- In14AlSb3As12 in No. 1, (001) facet: DFT (r2SCAN) (remark: may be polar) specific surface energy 0.73 J m-2
- Mg2SnI6 in No. 162, (2-1-12) facet: r2SCAN+rVV10 specific surface energy 0.19 J m-2
- CsInC4 in No. 191, (0001) facet: DFT (r2SCAN) specific surface energy 0.19 J m-2
- HoTe3 in No. 4, (001) facet: r2SCAN+D4 specific surface energy 0.11 J m-2
- Na3CrO4 in P-42m, (111) surface: DFT (r2SCAN) specific surface energy 0.50 J m-2
- NbInAl2 in No. 139, (001) facet: DFT (PBEsol) specific surface energy 1.72 J m-2
- Tm3Pd3Ga8 in No. 71, (100) facet: DFT (r2SCAN) specific surface energy 1.38 J m-2
- CoN in No. 136, (301) facet: DFT (r2SCAN) specific surface energy 1.31 J m-2
- Cr2RhO6 in P42/mnm, (210) surface: DFT (r2SCAN) specific surface energy 1.47 J m-2
- (C16H17ONSe)(C16H17O2N) in No. 1, (01-1) facet: r2SCAN+D4 specific surface energy 0.09 J m-2
- NiAs-type MgTe, (11-24) facet: r2SCAN+rVV10 specific surface energy 0.54 J m-2
- InAlS2 in C2/c, (001) surface: DFT (r2SCAN) specific surface energy 0.07 J m-2